compound  space group  functional  lowest zone-center optical phonon frequency (negative if imaginary) [cm⁻¹]
Mg2VO4  C2/m, No. 12  MACE-MPA-0 (machine-learned potential)  -65.42